Computed values

[rev-vdW-DF2] R-type BN bilayer whose stacking order changes from Ab Bc to Ab Ca as one layer slides over the other, biaxial strain of +2%, stacking sequence read from the bottom up, capital letters denote anions (remark: not checked against measurements; sensitive to the choice of valence shells): energy of a shear domain wall (Frenkel-Kontorova model) = 0.711 eV/nm, energy of a tensile domain wall (Frenkel-Kontorova model) = 1.102 eV/nm, width of a tensile domain wall (Frenkel-Kontorova model) = 10.38 nm
[r²SCAN+rVV10] antiparallel-stacked SnSe2 bilayer (interlayer sliding, AbC AcB → AbC BaC), at 1 GPa vertical pressure, sites listed from the bottom up, capitals for anions (remark: not checked against measurements): energy of a shear domain wall (Frenkel-Kontorova model) = 0.928 eV/nm, energy of a tensile domain wall (Frenkel-Kontorova model) = 1.510 eV/nm, width of a tensile domain wall (Frenkel-Kontorova model) = 4.69 nm
[r²SCAN+rVV10] parallel WS2 bilayer whose stacking order changes from AbA BcB to AbA CaC as one layer slides over the other, biaxial strain of -1%, stacking sequence read from the bottom up, capital letters denote anions (remark: not checked against measurements): energy of a shear domain wall (Frenkel-Kontorova model) = 0.973 eV/nm, energy of a tensile domain wall (Frenkel-Kontorova model) = 1.558 eV/nm, width of a tensile domain wall (Frenkel-Kontorova model) = 7.53 nm
[optB86b-vdW] a parallel bilayer of MoSe2 sliding from AbA BcB to AbA CaC stacking, at -1% biaxial strain, sites lettered from the bottom, anions in capitals (remark: not checked against measurements; sensitive to the choice of valence shells): energy of a shear domain wall (Frenkel-Kontorova model) = 0.923 eV/nm, energy of a tensile domain wall (Frenkel-Kontorova model) = 1.470 eV/nm, width of a tensile domain wall (Frenkel-Kontorova model) = 6.32 nm
[DFT-LDA] a parallel bilayer of WSe2 sliding from AbA BcB to AbA CaC stacking, under a vertical pressure of 0.5 GPa, sites lettered from the bottom, anions in capitals (remark: not checked against measurements): energy of a shear domain wall (Frenkel-Kontorova model) = 1.163 eV/nm, energy of a tensile domain wall (Frenkel-Kontorova model) = 1.811 eV/nm, width of a tensile domain wall (Frenkel-Kontorova model) = 5.47 nm
[rev-vdW-DF2] a bilayer of α-In2Se3 (fourfold side down) on α-In2Se3 (fourfold side up) sliding from AcBbA BcCaB to AcBbA CaAbC stacking, at +2% biaxial strain, sites lettered from the bottom, anions in capitals (remark: not checked against measurements; a layer's own planes slip at some shifts, so it may keep its form only by symmetry; sensitive to the choice of valence shells): energy of a shear domain wall (Frenkel-Kontorova model) = 0.639 eV/nm, energy of a tensile domain wall (Frenkel-Kontorova model) = 1.147 eV/nm, width of a tensile domain wall (Frenkel-Kontorova model) = 5.68 nm
[optB86b-vdW] bilayer H-MoTe2 at 0° twist with one layer sliding from the AbA BcB to the AbA CaC configuration, biaxial strain of +2%, stacking sequence read from the bottom up, capital letters denote anions (remark: not checked against measurements; sensitive to the choice of valence shells): energy of a shear domain wall (Frenkel-Kontorova model) = 0.886 eV/nm, energy of a tensile domain wall (Frenkel-Kontorova model) = 1.432 eV/nm, width of a tensile domain wall (Frenkel-Kontorova model) = 4.81 nm
[optB86b-vdW] parallel GaSe bilayer along the AbbA BccB → AbbA CaaC sliding path, site order: bottom to top, uppercase = anion (remark: not checked against measurements; sensitive to the choice of valence shells): energy of a shear domain wall (Frenkel-Kontorova model) = 0.671 eV/nm, energy of a tensile domain wall (Frenkel-Kontorova model) = 1.079 eV/nm, width of a tensile domain wall (Frenkel-Kontorova model) = 6.76 nm
[DFT-LDA] antiparallel-stacked HfSe2 bilayer (interlayer sliding, AbC AcB → AbC BaC), at 8 GPa vertical pressure, sites listed from the bottom up, capitals for anions (remark: not checked against measurements): energy of a shear domain wall (Frenkel-Kontorova model) = 1.360 eV/nm, energy of a tensile domain wall (Frenkel-Kontorova model) = 2.132 eV/nm, width of a tensile domain wall (Frenkel-Kontorova model) = 3.30 nm